First-principles data

crystal & symmetry & case & functional & result \\
\hline
La4GeBiTe2 & P2/m & Sb dopant on a Bi site, 1 in 4 & r²SCAN & length of lattice vector a 7.968 Å; lattice constant b 4.574 Å; lattice constant c 7.965 Å; average bond length at the dopant site (6 nearest neighbors) 3.209 Å; relative change in mean atomic volume -0.320 % \\
Sc2RhGa8 & Cmmm & neutral Ga vacancy defect (site 2 of 3), 33-atom cell & PBEsol & density of states within about 0.4 eV of the Fermi energy 0.348 states/eV per atom \\
MgCd7Te8 & Cm & - & r²SCAN & theoretical largest energy gap near the Fermi level 1.286 eV; theoretical energy gap between occupied and unoccupied states 1.286 eV \\
Cs4ZnAs2 & R-3m & - & HISS+SOC & theoretical band-gap energy 1.42 eV \\